Calculated properties

[RPBE] diamond-cubic Ge (Fd-3m), S on Ge's site next to interstitial H, at the measured lattice, charge +1, C3v symmetry (remark: the cell may be too small): H–Ge bond length at the defect (64-site supercell, single k-point) = 1.532 Å, S–H bond length at the defect (64-site supercell, single k-point) = 2.142 Å
[PBEsol ΔSCF on r2SCAN+rVV10 geometries] bare monoclinic ZrO2(-111), surface O atom (bonded to 3 Zr, and to Si of the adsorbate; 0.7 Å below the adsorbate-free surface's top heavy atom) beside intact adsorbed SiH2(NEt2)2, coverage 0.75 per nm² (remark: its lab check passed, but had no case like this): O 1s core-level binding energy (CLBE, from the surface's pre-adsorption vacuum level, aligned to one measured peak) = 535.90 eV, oxygen 1s core-electron binding energy shift (ΔCEBE) from the same level in the substrate = 0.56 eV